Compound, System, Theory, Remark, Result
Pca2_1 HfO2:Ca with 3.12% Ca on the cation sublattice and 1.56% compensating plus 1.56% uncompensated V_O on the O sublattice, "zero pressure, single Hf31CaO62 SQS realization, lowest switching path found with all atoms free to move independently, 32 f.u.", r2SCAN+rVV10, -, V/N_cation at the transition state 32.93 Å3; theoretical band gap (at the transition state) 1.9 eV
tetragonal polymorph of Hf0.5Zr0.5O2 (P42/nmc) with 6.25% of its cation sites taken by Al and 6.25% by Ta, "lattice-matched to the polar phase's (001) plane under -2% biaxial strain, own minimum-energy orientation, cation disorder from a single Hf14Zr14Al2Ta2O64 SQS", r2SCAN+rVV10, "the tetragonal cell is distorted, and is tetragonal only on average", "cell volume per cation 33.13 Å3; σ∥ (mean in-plane stress, tensile positive) -3.7 GPa"
wurtzite Al0.75Sc0.25N with Mg on 12.5% of the cation sites and compensating vacancies on 4.17% of the N sites, "stress-free, one quasi-random Al30Sc12Mg6N46 cell, lowest unconstrained path found for polarization reversal in 48 formula units", r2SCAN+rVV10, -, V/N_cation at the transition state 22.06 Å3; axial ratio c/a of the saddle-point configuration 1.305; theoretical band gap (at the transition state) 1.0 eV
polar orthorhombic (Pca21) ZrO2 with Fe on 6.25% of the cation sites and compensating vacancies on 1.56% of the O sites, "stress-free, one quasi-random Zr30Fe2O63 cell, uniform polarization reversal with the polar and spacer layers swapping roles", r2SCAN+rVV10, -, V/N_cation at the transition state 33.82 Å3; theoretical band gap (at the transition state) 2.2 eV
wurtzite Al0.75Sc0.25N with Mg on 6.25% of the cation sites and compensating vacancies on 2.08% of the N sites, "stress-free, one quasi-random Al33Sc12Mg3N47 cell, lowest unconstrained path found for polarization reversal in 48 formula units", r2SCAN+rVV10, -, V/N_cation at the transition state 22.92 Å3; axial ratio c/a of the saddle-point configuration 1.511; theoretical band gap (at the transition state) 1.4 eV
"HfO2 (Pbcn, SG 60) with cadmium at 9.38% of cation sites, charge neutrality being kept by oxygen vacancies at 4.69% of oxygen sites", "zero pressure, one Hf29Cd3O61 SQS", r2SCAN+rVV10, -, cell volume per cation 36.69 Å3
"HfO2:Si (polar orthorhombic, Pca2_1) with Si on 3.12% of cation sites and 3.12% of O sites vacant, the vacancies uncompensated", "unstressed, a single quasi-random Hf31SiO62 supercell, uniform P reversal in which polar and spacer layers trade places", r2SCAN+rVV10, -, V/N_cation at the transition state 32.97 Å3; theoretical band gap (at the transition state) 1.6 eV
Zr-doped wurtzite Al0.75Sc0.25N with Zr on 12.5% of cation sites and charge-compensating vacancies on 4.17% of cation sites, "zero pressure, one Al28Sc12Zr6N48 SQS", r2SCAN+rVV10, -, cell volume per cation 23.36 Å3; c/a axial ratio 1.457; mean internal coordinate u 0.4172
"Y–Sc co-doped polar o-phase Hf0.5Zr0.5O2 (Pca2_1) with Y on 3.12% and Sc on 3.12% of cation sites, compensated by vacancies on 1.56% of O sites", "zero pressure, one Hf15Zr15YScO63 SQS", r2SCAN+rVV10, -, "cell volume per cation 33.71 Å3; average anion off-centring along the polar direction, relative to the fluorite sites 0.272 Å"
Ce-alloyed polar Pca2₁ Hf0.25Zr0.75O2 with Ce on 6.25% of cation sites, "unstressed, one Zr23Hf7Ce2O64 SQS, uniform polarization inversion, polar → tetragonal → reversed polar", r2SCAN+rVV10, -, V/N_cation at the transition state 34.20 Å3; theoretical band gap (at the transition state) 2.6 eV
"GaN (zinc blende, compensating vacancies: 2.08% of cation sites, 2.08% of N sites)", "σ = 0, Ga47N47 supercell", r2SCAN+rVV10, -, "cell volume per cation 22.56 Å3; total magnetization of the cell, spin only, initialized ferromagnetically 2 μB"
Pca2₁ HfO2 with Al on 3.12% and Nb on 3.12% of the cation sites, "fully relaxed, one Hf30AlNbO64 SQS, uniform shift-across (SA) switching path through Pbcm, O passing through the cation planes", r2SCAN+rVV10, -, V/N_cation at the transition state 32.06 Å3; theoretical band gap (at the transition state) 3.7 eV